DFT results

Formula, Space group, Theory, Remark, LaGaSe3–LaAlSe3 mixing energy (R3c endmembers as reference) [meV atom⁻¹]
ordered LaAl0.5Ga0.5Se3, #146, DFT (r2SCAN), doubtful: it includes the strain energy of another functional's geometry, -0.083